DFT-r2SCAN run on (1 1 0)-oriented θ-Al2O3 surface, 8.6 Å thick (remark: doubtful: it includes the strain energy of another functional's geometry) finished: γ_surf = 2.12 J m-2; vs measured: Al2O3 (phase not stated): mean surface energy 0.905 J/m² (polycrystal)
DFT-PBEsol run on (11-20)-oriented InGaP2 surface (P3m1), 8.0 Å thick finished: γ_surf = 0.62 J m-2
revPBE run on (0 0 1)-oriented MoPt2-type VNi2 surface, 15.0 Å thick (remark: doubtful: it includes the strain energy of another functional's geometry) finished: γ_surf = 2.47 J m-2
DFT (LDA) run on (0 1 0)-oriented Pt2S2SeTe surface (Cm), 7.5 Å thick finished: γ_surf = 1.26 J m-2
PW91 run on B3As2Sb (P3m1), (11-20) surface, 7.0 Å film (remark: doubtful: it includes the strain energy of another functional's geometry) finished: γ_surf = 1.20 J m-2
DFT-r2SCAN run on Sb4S3Te3 (C2/m), (010) surface, 8.2 Å film (remark: doubtful: it includes the strain energy of another functional's geometry) finished: γ_surf = 0.12 J m-2
DFT-PBE run on AgCrSe2 (R3m), (11-20) surface, 3.8 Å film finished: γ_surf = 0.31 J m-2
DFT-PBE run on (1 0 0)-oriented Ruddlesden–Popper Cs2CdCl4 surface (I4/mmm), 13.4 Å thick finished: γ_surf = 0.14 J m-2
PBE+rVV10L run on FeNiTe2 (P-3m1), (11-20) surface, 7.8 Å film (remark: doubtful: it includes the strain energy of another functional's geometry) finished: γ_surf = 0.67 J m-2
PET-OMAD-S (machine-learned potential) run on (11-20)-oriented In2PAs surface (R3m), 10.6 Å thick finished: γ_surf = 0.59 J m-2
AM05 run on Al2AsBi (P3m1), (11-20) surface, 6.4 Å film (remark: doubtful: it includes the strain energy of another functional's geometry) finished: γ_surf = 0.46 J m-2
DFT-PBE run on (1 1 0)-oriented MgZnO2 surface (P4/mmm), 4.2 Å thick (remark: doubtful: it includes the strain energy of another functional's geometry) finished: γ_surf = 0.64 J m-2
SevenNet-0 (machine-learned potential) run on (0 1 0)-oriented MgMnS2 surface (Cm), 3.6 Å thick (remark: not the ground state) finished: γ_surf = 0.27 J m-2
DFT-PBE run on (0 0 1)-oriented rutile TiO2 surface (P42/mnm), 4.5 Å thick finished: γ_surf = 1.88 J m-2; vs measured: TiO2 (rutile, P42/mnm): mean surface energy 2.2 J/m² (calorimetry)
PET-OMat-S (machine-learned potential) run on (0 1 0)-oriented TaMo3N4 surface (C2/m), 5.7 Å thick finished: γ_surf = 2.04 J m-2
PW91 run on (1 0 0)-oriented Sc3CoC4 surface (Immm), 6.8 Å thick (remark: doubtful: it includes the strain energy of another functional's geometry) finished: γ_surf = 2.36 J m-2
DFT-r2SCAN run on CsCl (Pm-3m), (110) surface, 8.4 Å film (remark: doubtful: it includes the strain energy of another functional's geometry) finished: γ_surf = 0.17 J m-2
EAM (force field) run on (1 1 0)-oriented B11 ZrAg surface (P4/nmm), 7.3 Å thick finished: γ_surf = 1.28 J m-2
DFT-PBE run on (0 1 0)-oriented orthorhombic PdGe surface, 3.6 Å thick finished: γ_surf = 0.88 J m-2
PET-OMat-S (machine-learned potential) run on chlorargyrite (AgCl), (0 0 1) face, 16.9 Å thick finished: γ_surf = 0.11 J m-2
PBE+D3(BJ) run on CO2 (P3121), (0001) surface, 4.6 Å film (remark: doubtful: it includes the strain energy of another functional's geometry) finished: γ_surf = -0.92 J m-2
DFT (LDA) run on LiBi (P4/mmm), (110) surface, 11.8 Å film (remark: doubtful: it includes the strain energy of another functional's geometry) finished: γ_surf = 0.53 J m-2
MACE-MPA-0 (machine-learned potential) run on (1 0 0)-oriented MgMn2Ir surface (Ama2), 6.7 Å thick (remark: not the ground state) finished: γ_surf = 1.27 J m-2
DFT-PBE run on reidite (ZrSiO4), (0 0 1) face, 8.0 Å thick finished: γ_surf = 0.86 J m-2
rVV10 run on (0 1 0)-oriented PbSnS2 surface (Amm2), 8.1 Å thick (remark: doubtful: it includes the strain energy of another functional's geometry) finished: γ_surf = 0.49 J m-2
DFT-PBEsol run on wurtzite AlSb (P63mc), (11-20) surface, 10.9 Å film finished: γ_surf = 0.57 J m-2
DFT-PBEsol run on (1 0 0)-oriented CaNi2Ge2 surface (I4/mmm), 6.1 Å thick finished: γ_surf = 1.35 J m-2
DFT-PBEsol run on (0001)-oriented alpha-quartz SiO2 surface, 7.3 Å thick finished: γ_surf = 2.37 J m-2; vs measured: SiO2 (quartz, P3121): mean surface energy 0.78 J/m² (powder)
DFT-r2SCAN run on InGa4P5 (Cm), (010) surface, 3.9 Å film finished: γ_surf = 0.67 J m-2
PBE+D3(BJ) run on (0 1 0)-oriented BiSb3Se3Te3 surface (Cm), 4.2 Å thick (remark: doubtful: it includes the strain energy of another functional's geometry) finished: γ_surf = 0.45 J m-2
r2SCAN+rVV10 run on (0 1 0)-oriented FeB-type YPt surface (Pnma), 9.0 Å thick (remark: doubtful: it includes the strain energy of another functional's geometry) finished: γ_surf = 1.68 J m-2
DFT-PBEsol run on (1 0 0)-oriented InGa2N3 surface (Cmc21), 9.9 Å thick finished: γ_surf = 1.75 J m-2